The etch step (*O)SiF3 + H(g) → *OH + SiF3(g) (H• breaking the last Si-O back bond, from the O side; once the site has reacted with 2 HF) on amorphous SiO2 with a surface OH density of 4.1 nm⁻² (at a site with one Si that starts bonded to F at 1.56, F at 1.57, F at 1.57 and O at 1.60 Å, whose 1.60 Å bond breaks, 1.45 nm² cell) was studied in HSE06-D3(BJ)//r²SCAN+rVV10 (remark: not checked against measurements; one patch of a glass that a learned potential made; one site of one small amorphous model; the surface is metastable, as it has a lower form), where its reactant adsorption energy (negative if bound) equals -0.04 eV and its ΔE (separated reactants → separated products) equals 0.80 eV.